{"compound": "a (001) superlattice of rock-salt MgO and ZnO", "system": "2 and 2 cation planes in turn, stress-free", "method": "LDA", "remark": "not checked against measurements", "energy with respect to 0.5 rock-salt MgO + 0.5 wurtzite ZnO [meV per formula unit]": 103.0}